{"compound": "VMoF₆", "space_group": "R3̄", "method": "HSE06", "highest spin moment of any atom [Bohr magnetons]": 2.586}
{"compound": "MnS₆F₂", "space_group": "C2/m", "system": "magnetic moments reversed on every other (010) plane", "method": "r²SCAN+rVV10", "highest spin moment of any atom [Bohr magnetons]": 4.555, "energy referenced to the solution from a ferromagnetic initial guess [meV per Mn atom]": -0.60}
{"compound": "CsRb₂CoO₄", "space_group": "I4̄m2", "method": "vdW-DF2", "highest spin moment of any atom [Bohr magnetons]": 1.900}
{"compound": "CrCo", "space_group": "Pm3̄m", "system": "cell parameters taken from CrAl", "method": "HSE06", "highest spin moment of any atom [Bohr magnetons]": 3.661}
{"compound": "CsFeI2Br", "space_group": "C2/m", "system": "spins parallel", "method": "PBEsol+U", "highest spin moment of any atom [Bohr magnetons]": 3.646}
{"compound": "C8H28F6N2O4V2", "space_group": "P-1", "system": "at 2 GPa", "method": "rVV10", "highest spin moment of any atom [Bohr magnetons]": 0.747}
{"compound": "nickel niobate", "space_group": "Cmmm", "method": "HSE06", "remark": "not the ground state", "highest spin moment of any atom [Bohr magnetons]": 1.725}
{"compound": "RbMgCrCl₆", "space_group": "P312", "system": "cell parameters taken from RbMgCrBr₆", "method": "r²SCAN", "highest spin moment of any atom [Bohr magnetons]": 2.985}
{"compound": "MnBiO4", "space_group": "I41/amd", "system": "spins up-up-down-down", "method": "PBEsol", "highest spin moment of any atom [Bohr magnetons]": 1.614, "energy relative to the solution from a ferromagnetic initial guess [meV per Mn atom]": 3.423}
{"compound": "H₂V₂O₅", "space_group": "C2/m", "system": "+2.4% (001) biaxial strain", "method": "HSE06", "highest spin moment of any atom [Bohr magnetons]": 1.026}
{"compound": "MgCrF5", "space_group": "C2/c", "system": "spins up-up-down-down", "method": "PBEsol", "highest spin moment of any atom [Bohr magnetons]": 2.781, "energy relative to the ferromagnetically initialized state [meV per Cr atom]": 1.873}
{"compound": "C₁₂H₁₄MnN₄O₁₄", "space_group": "P1̄", "system": "external pressure of 1 GPa", "method": "r²SCAN+rVV10", "highest spin moment of any atom [Bohr magnetons]": 3.980}